First-principles data

Calculations on MgGeTeO6 [P42nm] with HSEsol yield a calculated minimum direct band gap of 3.38 eV, a density of 5.90 g cm⁻³ and a formation energy with respect to competing phases of 5 meV atom⁻¹.